crystal, symmetry, functional, volume [Å^3/atom]
Cs₂AgAuF₈, "Fmmm, orthorhombic", DFT (r2SCAN), 21.2